At the r2SCAN+rVV10//rev-vdW-DF2 level, the reaction CH4* → CH3* + H* on Rh(211) precovered with 7.5 CH3 per nm² (1.07 nm² cell) (remark: the same calculation in rev-vdW-DF2 missed its lab check on clean surfaces' barriers; the slab's lower magnetic state isn't used) shows an activation energy from the adsorbed reactant of 1.22 eV, a reverse E_a relative to isolated adsorbed products of 0.47 eV, an E_TS relative to the gas-phase reactant of 1.09 eV and a transition-state destabilisation relative to the clean surface, both energies referenced to the gas (positive = less stable) of 0.98 eV.
According to CCSD(T)//ωB97X-D3(BJ), the gas-phase ion-pair formation e⁻ + CrCp(NH2) → Cr(NH2)⁺ + Cp⁻ + e⁻ (remark: not checked against measurements) has a reaction threshold energy from thermochemistry at 0 K of 8.92 eV.
According to r2SCAN+rVV10, the reaction La-O + H2 → La-H + H-O of one molecule with one La-O bond in La2O3 glass (one representative scissile bond (2.31 Å), attacked La centre bound to 5 O, leaving-group O bound to 4 La at 98°, 103° and 124° to the scissile bond) (remark: this method missed its lab check on reaction energies; a learned potential made the glass; other bonds change too; the search is unsure in glasses with a metal; the attacked bond doesn't fully break) has a net reaction energy E_rxn (reference: molecule in vacuum and empty glass matrix, negative values favorable) of 0.41 eV.
According to r2SCAN+rVV10, the reaction AlI* + F* + SiI4(g) → AlI2* + SiFI3(g) at a top Al atom (originally bonded to 5 F) on α-AlF3(11-20) (1.39 nm² cell) (remark: not checked against measurements; a state may be metastable) has an energy change on ligand uptake of 0.36 eV.
According to DFT-r2SCAN, an O atom (bonded to 1 Ga and 2 Zn; 3.76 Å from the defect) at interstitial H (charge +1; as a hydroxyl; nearest metals Zn at 2.5 Å, Zn at 2.5 Å, Ga at 2.7 Å, Zn at 2.9 Å and Zn at 3.3 Å) in a-Ga-Zn-O (cation ratio Ga:Zn = 1:5) (remark: such values missed their lab check; a learned potential made the glass) has an electric quadrupole coupling constant C_Q of the O-17 nucleus of 4.44 MHz and an asymmetry parameter η of the electric field gradient tensor of 0.21.
According to r2SCAN+rVV10, the band of the rock of SiH3 bonded to O (2 modes per cell) at the reacting site after the step O-H* + SiH3(NiPr2) → O-SiH3* + HNiPr2 on amorphous SiO2 with a surface OH density of 4.1 nm⁻² (1.5 nm² supercell) (remark: one small patch, and a learned potential made the glass; the product may have lower forms; less sure, as it couples to atoms that were held) has a weight of the assigned motion in the band of 44 %.
At the HSE06 on r2SCAN geometries level, a Ga atom (bonded to 5 O; 3.73 Å from the defect) at interstitial H (charge -1; as a hydroxyl; nearest metals Ga at 2.3 Å, In at 2.7 Å, In at 2.8 Å, In at 3.1 Å and Ga at 3.2 Å) in amorphous 2:3:1 indium-gallium-zinc oxide (remark: such values missed their lab check; a learned potential made the glass; it may ionize in a larger cell; metals trap two of the electrons, and in HSE06 such forms are almost never as stable as charge +1) shows a ⁷¹Ga QCC (C_Q) of -5.7 MHz.
At the one-shot HSE06 on r2SCAN+rVV10 orbitals and geometries level, a slab model of the orthorhombic Pca21 ZrO2 (001) surface (free-standing, 6 cation layers) (polar c axis, 1×2 cell, 2 OH⁻ on the P+ face, 2 H⁺ on the P− face and 1 Sn_Zr per 53 Å², Sn in the P− surface cation layer) (remark: not checked against measurements) shows a solution energy (taking up rutile SnO2 and giving off monoclinic ZrO2) of 0.237 eV per Sn.
At the PBE0-D3(BJ)//ωB97X-D3(BJ) level, gaseous TiCl3(Me-amd) (name: trichloro(N,N'-dimethylacetamidinato)titanium) (remark: not checked against measurements) shows a vertical ionization energy of 8.57 eV, an adiabatic ionization potential of 8.02 eV, a vertical electron affinity (VEA) of 1.57 eV, an electron affinity E(optimized neutral) − E(optimized anion) of 2.06 eV and an E(neutral) − E(anion) at the anion's equilibrium geometry of 2.53 eV.
According to PBEsol on rescaled r2SCAN geometries, a free-standing 1.86 nm thick (110) film of CoSi [P213] (36 atomic layers, both faces Si-terminated and cut 0.58 Å above the next Co/Si layer) (remark: this method missed its lab check on elements' work functions) has a WF of 5.03 eV.
At the optB88-vdW//rev-vdW-DF2 level, the reaction MoCp(CO)2(NO)* → MoCp(CO)(NO)* + CO* on Mo(321) precovered with 10.8 NH per nm² (1.67 nm² surface supercell) (remark: the same calculation in rev-vdW-DF2 missed its lab check on clean surfaces' barriers; the surface itself rearranges; an adsorbed state may be short-lived; it may split as it lands; the saddle has no imaginary mode on a rigid slab; an earlier saddle may be higher) shows an activation energy from the adsorbed reactant of 0.27 eV.
According to PBE0-D3(BJ)//ωB97X-D3(BJ), WO2Cl2 + CH3SH → WO2(CH3S)Cl + HCl (gas-phase protonolysis) (remark: the same calculation in ωB97M-V missed its lab check on transition metals' reaction enthalpies) has a ΔH_rxn at 298 K of 17.9 kJ mol⁻¹.
At the DFT-r2SCAN level, vacancy-assisted zirconium migration in orthorhombic Ni2Si [No. 62] (at a Ni lattice site with a paired Ni vacancy, cell axes ordered b < a < c) (remark: not checked against measurements) shows a binding energy of the solute–vacancy pair (positive values mean binding) of 0.46 eV.
At the r2SCAN+rVV10 level, wurtzite ZnO doped with Y (4.17% of cation sites), charge-compensated by cation vacancies (2.08% of cation sites) (zero stress, one Zn45Y2O48 SQS supercell, coherent switching path through the planar layered-hexagonal structure) (remark: includes an atom's hop to another site) shows a P_s = ΔP/2 along the c axis of 85.4 μC/cm2, an average relative displacement of anions and cations on polarization reversal of 1.256 angstrom and an effective charge of an anion over its travel of -2.00 e.
According to rev-vdW-DF2//r2SCAN+rVV10, the reaction H(surface) + 1/2 Cl2(g) → Cl(surface) + 1/2 H2(g) on 4H-SiC(000-1) (top C atoms each bonded to one H) after replacing 3.1 H/nm² with Cl (surface unit cell of 0.98 nm²) (remark: r2SCAN+rVV10 missed its lab check on metals; on the hexagonally stacked one of this polytype's two terraces) has an integral reaction energy at this coverage, averaged from zero coverage of -0.26 eV.
At the binary-encounter-Bethe (BEB) theory on G0W0 levels//ωB97X-D3(BJ) level, gaseous SeHF (name: fluorohydridoselenium) (remark: not checked against measurements) shows a total electron impact ionisation cross-section at 70 eV of 5.42 Å², a total electron impact ionisation cross-section at 100 eV of 5.34 Å², a total electron impact ionisation cross-section at 200 eV of 4.35 Å², a total electron impact ionisation cross-section at 500 eV of 2.61 Å² and a total electron impact ionisation cross-section at 1000 eV of 1.60 Å².
According to LC-ωPBE-D3(BJ)/SMD//B3LYP-D4, the aqueous cleavage of the Ge-Ge bond of GeH(GeH3)(OH)-GeH3 (a cluster model of germanium) by water (helped by NH3) (3 further explicit waters, etchant at 1 mol/L, associative path) (remark: this method missed its lab check; in ωB97M-V/SMD it lies below a neighboring minimum, so is no barrier from that side) has a relative Gibbs energy of TS1 (Ge-O bond forming and H transfer, 25 °C, separated reactants taken as zero) of 49.8 kJ mol⁻¹.
According to LC-ωPBE-D3(BJ)/SMD//B3LYP-D4, Al–O bond cleavage in AlF2(H2O)-OAl(OH)2(H2O) (a cluster model of Al2O3) by F⁻ in aqueous solution (3 additional explicit water molecules, 1 M etchant, pathway in which the metal first binds the incoming group) (remark: this method missed its lab check; includes the metal's uptake of water; the metal may hold too few waters; forms with a further bridge, which can be much lower, were left out) has a free energy of the pre-reaction complex with respect to the isolated reactants at 25 °C of -18.4 kJ mol⁻¹ and a relative Gibbs energy of the post-reaction complex (25 °C, separated reactants as zero) of -31.2 kJ mol⁻¹.
According to r2SCAN+rVV10, (0001)-oriented wurtzite AlN between short-circuited titanium-terminated TiN(111) electrodes (8 cation planes thick, rock-salt TiN strained to fit the film, abrupt single-domain model, with 2/3 N added for each outermost cation at its top interface, polarized toward the top interface) (remark: not checked against measurements) has an out-of-plane electric field in the film (negative when opposite to the polarization) of 4.8 MV/cm.
At the DFT-r2SCAN level, Si on Au's site in Au [Fm-3m] (remark: not checked against measurements) shows a heat of solution of Si from bulk silicon of 0.97 eV.
At the r2SCAN+rVV10 level, the etch step CF3I(g) → CF3 (on 2 Mg and 1 O) + I (on 2 Mg), with the surface's Mg-O parted (CF3I breaking its C-I bond) on bare (100) surface of MgO (1.41 nm² supercell) (remark: not checked against measurements; a lower path may exist) shows a ΔE‡ relative to the adsorbed reactants of 2.12 eV, a transition-state energy relative to the separated reactants of 1.67 eV, a back-reaction barrier of 3.34 eV and an overall activation energy (maximum energy increase from any state to any subsequent state) of 2.12 eV.
According to HSE06 on r2SCAN geometries, an In atom (bonded to 5 O; 3.73 Å from the defect) at an O vacancy holding two H (charge +2; as one H on metal and a hydroxyl; the missing O was bonded to 2 In, 1 Ga and 1 Zn; nearest metals Zn at 2.0 Å, In at 2.2 Å, In at 2.3 Å, Ga at 2.5 Å and In at 3.4 Å) in amorphous 1:2:1 indium-gallium-zinc oxide (remark: such values missed their lab check, which had only other elements; a learned potential made the glass) has a C_Q (e²qQ/h) of ¹¹⁵In of 434 MHz.
According to r2SCAN+rVV10, a gain peak (mostly the antisymmetric Ge-H stretch of GeH3 bonded to Ge) in the infrared difference spectrum (after less before, reacting groups only, field normal to the surface, 20 cm-1 line width) of the step Ge2H6(g) → Ge2H5* + H* (at the two atoms of one dimer (bare Ge and bare Ge)) on Si(001)-(2×1) surface terminated with hydrogen except at the reaction site (2.4 nm² supercell) (remark: not checked against measurements; the product may have lower forms) has an integrated absorption intensity A gained per cell, as for one IR line of equal height of 80 km/mol.
At the rev-vdW-DF2 on r2SCAN+rVV10 geometries level, the reaction Si-O + H2S → Si-SH + H-O of one molecule with one Si-O bond in amorphous carbon-doped silicon oxide (SiCOH) with a methyl/Si molar ratio of unity (represented by Si22C22O33H66) (attack on Si bonded to 3 O and 1 C, cleaving one 1.63 Å bond to O that bridges 2 Si at 132°, site chosen for low TS energy) (remark: barely checked against measurements; the glass is a bond-switching model; probably about 0.2 eV too low, to judge by coupled cluster on molecules) shows an E(TS) − E(free molecule) − E(empty glass) of 1.26 eV and an energy barrier relative to the most stable pre-reaction complex at the bond of 1.63 eV.